Computed values

| Formula | Space group | Method | Remark | top zone-centre optical mode [1/cm] |
|---|---|---|---|---|
| SnGeS₂ | Cm | PET-OMat-S (machine-learned potential) | without LO-TO splitting | 240 |